DFT results

With PBEsol+D3(BJ), we obtain for Zn4CdMg3O8 [Pm] (+2% axial strain in the [001] direction) a hole mass (harmonic mean over directions) of 0.675 m_e.

Calculations on KBiTi2O6 [I-42m] with r2SCAN+rVV10 (remark: doubtful) yield a hole mass (harmonic mean over directions) of 1.473 m_e.

Calculations on Ti3SrBa2O9 [Pmm2] with DFT (r2SCAN) (remark: doubtful) yield a hole mass (harmonic mean over directions) of 1.227 m_e.

With r2SCAN+rVV10, we obtain for ordered Sn0.125Si0.875 [I-42m] a hole mass (harmonic mean over directions) of 0.203 m_e, a shear modulus (Hill average) of 60.35 GPa, a Young's modulus (Hill average) of 147.8 GPa, an elastic constant C11 of 150.7 GPa and an elastic constant C12 of 58.86 GPa.

Calculations on Ga2Al2GeO8 [C2/m] with r2SCAN+rVV10 yield a hole mass (harmonic mean over directions) of 2.911 m_e.

With PBE+D3(BJ), we obtain for SbI3Cl8 [P-1] (+0.5% uniaxial strain along [100]) (remark: doubtful) a hole mass (harmonic mean over directions) of 3.118 m_e.

Calculations on Ge3N4 [Fd-3m] (cell parameters taken from Si3N4) with DFT-LDA yield a hole mass (harmonic mean over directions) of 0.886 m_e.

Calculations on Mo2W2Se7Te [P3m1] ((0001) plane strained biaxially by -4.5%) with PBE+D3(BJ) yield a hole mass (harmonic mean over directions) of 0.684 m_e, an energy relative to the unstrained cell of 62.95 meV/atom and a mean in-plane stress, positive in tension of -11.84 GPa.

Calculations on Sn3ZrSe8 [P-3m1] with rVV10 (remark: doubtful: the gap is so narrow that the bands may be inverted) yield a hole mass (harmonic mean over directions) of 0.544 m_e.

Calculations on Mg6S3SeTe2 [P3m1] with DFT-LDA yield a hole mass (harmonic mean over directions) of 0.458 m_e.

Calculations on Sn2ZnCaO6 [R3] with DFT (PBE) yield a hole mass (harmonic mean over directions) of 2.286 m_e.

Calculations on GeSi11 [R3] with DFT-LDA (remark: doubtful: the gap is so narrow that the bands may be inverted) yield a hole mass (harmonic mean over directions) of 0.252 m_e.

With DFT (PBE), we obtain for ZrTiCaBaO6 [F-43m] (remark: doubtful) a hole mass (harmonic mean over directions) of 1.255 m_e.

Calculations on Hf3Sr2BaO9 [P-3m1] with DFT (r2SCAN) (remark: doubtful) yield a hole mass (harmonic mean over directions) of 1.248 m_e.

Calculations on SnZrPb2O6 [P4/mmm] (at 8 GPa) with DFT (r2SCAN) yield a hole mass (harmonic mean over directions) of 0.505 m_e.

Calculations on TiZrPbSrO6 [I-4] with DFT-LDA (remark: doubtful) yield a hole mass (harmonic mean over directions) of 1.134 m_e.